Q: What does GGA-PBEsol give for the point defect V$_\text{Cr}^{×}$ (site 1 of 2) in MgFeCr$_4$O$_8$ (space group Imm2) (supercell of 28 atoms)?
A: The mean outward NN displacement Δr around the defect is 0.181 angstrom and the greatest distance moved by any host atom is 0.240 angstrom.

Q: What does HSE give for Ti$_3$RhPt$_2$(101) (space group P4/mmm) (10.9 Å thick)?
A: The DOS near E$_F$ (about ±0.2 eV) is 0.529 states/eV per atom.

Q: What does PET-OMat-S (machine-learned potential) give for SnGe (space group P2$_1$)?
A: The E$_{form}$ is 0.12 eV per atom.

Task: estimate the rev-vdW-DF2 result for In$_2$AlGaSe$_3$Te (space group Pm).
Answer: E$_{form}$ -0.50 eV per atom

Q: What does r2SCAN+rVV10 give for Cd substituting for Pd in Zr2PdAu3 (space group P4mm) (1 in 4)?
A: The DOS near E$_F$ (about ±0.4 eV) is 0.451 states/eV per atom.

Q: What does HSE give for the (10-10) surface of ZrAgAl (space group P-62m) (17.6 Å film)?
A: The work function is 3.62 eV.

Q: What does HSE give for a neutral In vacancy (site 7 of 8) in In8P7Sb (space group R3m) (48-atom cell)?
A: The calculated gap between the highest occupied and lowest unoccupied levels is 0.000 eV.

Task: estimate the r²SCAN result for the point defect Ni$_\text{Pt}$ (8-fold site) in Y$_2$HfPt$_3$Si$_4$ (space group P$\bar{4}$m2) (1 of 9 replaced).
Answer: DOS near E$_F$ (about ±0.4 eV) 0.331 states/eV per atom

Q: What does r2SCAN+SOC give for eta-AuSn$_4$(100) (space group Ccce) (13.1 Å thick) (remark: doubtful: the k-mesh, or the interpolation on it, may be too coarse)?
A: The DOS near E$_F$ (about ±0.2 eV) is 0.480 states/eV per atom.

Q: What does r²SCAN give for Mg$_3$Zr$_4$(0001) (space group P6$_3$/m) (7.5 Å thick)?
A: The surface energy per unit area is 1.34 J m-2.

Q: What does MACE-MPA-0 (machine-learned potential) give for ScCr$_2$Ga$_4$(101) (space group I4/mmm) (11.8 Å thick)?
A: The surface energy per unit area is 1.17 J m-2.

Q: What does optB88-vdW give for the point defect Zr$_\text{La}$ (next to 4 Al and 4 Mg) in MgLa$_3$Al$_2$ (space group P$\bar{3}$m1) (1 of 18 replaced) (remark: doubtful: it includes the strain energy of another functional's geometry)?
A: The ΔE$_{sub}$ is 0.48 eV.

Q: What does r²SCAN give for a neutral Ga interstitial in Sc2GaAl2N5 (space group Imm2) (50-atom cell)?
A: The greatest distance moved by any host atom is 1.310 angstrom.

Q: What does HSE give for Co$_3$Si$_2$Ge (space group P$\bar{3}$m1) (remark: doubtful: it includes the strain energy of another functional's geometry)?
A: The ΔE$_{mix}$ vs. Pm$\bar{3}$m CoSi and Pm$\bar{3}$m CoGe is 27.91 meV atom⁻¹.

Task: estimate the r²SCAN result for HfTi3Si4 (space group Pmc21).
Answer: a-axis length 7.326 angstrom, b 5.061 angstrom and lattice parameter c 6.623 angstrom

Task: estimate the OFR2 result for the point defect Ir$_\text{Si}$ (site 2 of 5) in 15R-SiC (1 of 20 replaced) (remark: doubtful: it includes the strain energy of another functional's geometry).
Answer: ΔE$_{sub}$ 4.39 eV

Q: What does optB88-vdW give for the point defect Se$_\text{Br}$ in CuAs$_7$PS$_7$Br (space group P2$_1$/c) (1 of 4 replaced) (remark: doubtful: it includes the strain energy of another functional's geometry)?
A: The ΔE$_{sub}$ is 1.90 eV.

Q: What does GGA-PBEsol give for MgCdTe$_2$ (space group Cm)?
A: The E$_{form}$ is -0.60 eV per atom.

Q: What does r²SCAN give for Re substituting for Sn in rock-salt SnSe (space group Fm-3m) (1 in 16) (remark: doubtful: the moment doesn't fit the electron count, so bands are partly filled on this k-mesh)?
A: The calculated gap between the highest occupied and lowest unoccupied levels is 0.000 eV.

Task: estimate the r²SCAN result for the point defect Cs$_\text{Ba}$ (6-fold site) in Ba$_3$SeO$_6$ (space group R$\bar{3}$) (1 of 9 replaced).
Answer: total magnetic moment per cell 1 μB and maximum site-projected spin moment 0.088 μB

Task: estimate the r²SCAN result for a neutral S-on-Te antisite (site 2 of 3) in Hg5SSeTe3 (space group Cm) (30-atom cell).
Answer: mean outward NN displacement Δr around the defect -0.206 angstrom and greatest distance moved by any host atom 0.327 angstrom

Q: What does PET-OMat-S (machine-learned potential) give for C substituting for P in Rh4SiP (space group R-3m) (1 in 4)?
A: The ΔE$_{sub}$ is 4.15 eV.

Q: What does N12 give for a vanadium substitutional on Ti in Ti$_3$N (space group R$\bar{3}$c) (1 of 24 replaced)?
A: The DOS near E$_F$ (about ±0.4 eV) is 0.860 states/eV per atom.

In experiments on bulk HgS (red HgS, P3121), the band gap is 2.1 eV.
Task: estimate the r2SCAN-L result for HgS(101) (space group P4$_2$/mnm) (14.4 Å thick).
Answer: calculated direct band gap 2.097 eV

Task: estimate the optB88-vdW result for AgGaTe$_2$ (space group R3m) (remark: doubtful: the average over energy may be far from the value at the Fermi level itself, and can even change the other way).
Answer: DOS near E$_F$ (about ±0.4 eV) 0.279 states/eV per atom

Q: What does MACE-MPA-0 (machine-learned potential) give for RuNi$_8$ (space group I4/mmm)?
A: The E$_{form}$ is 0.04 eV per atom.

Task: estimate the MS-B86bl result for MoFe$_4$(110) (space group I4/m) (18.0 Å thick) (remark: doubtful).
Answer: net spin moment 1.78 μ_B/atom

Task: estimate the r²SCAN result for a (100)-oriented film of TiAu (thickness of about 14 Å, with substitution of the outermost Au by Cu) (remark: doubtful).
Answer: work function 4.00 eV

Task: estimate the PET-OMat-S (machine-learned potential) result for the point defect B$_\text{i}^{×}$ in Ti$_3$FePd$_{12}$ (space group P$\bar{6}$m2) (48-atom cell, μ$_i$ = μ$_i$(pure element)).
Answer: E$_{form}$ 0.26 eV

Task: estimate the r²SCAN result for C substituting for O (6-fold site) in Ba3SrNb2O9 (space group P-3m1) (1 in 18).
Answer: total magnetic moment per cell 2 μB

Q: What does mTASK give for LaRuFeP$_2$(100) (space group I$\bar{4}$m2) (7.8 Å thick)?
A: The DOS near E$_F$ (about ±0.2 eV) is 0.534 states/eV per atom.

Task: estimate the LDA result for MgAgCl$_3$(11$\bar{2}$0) (space group R$\bar{3}$) (13.0 Å thick) (remark: doubtful: it includes the strain energy of another functional's geometry).
Answer: surface energy per unit area 0.34 J m-2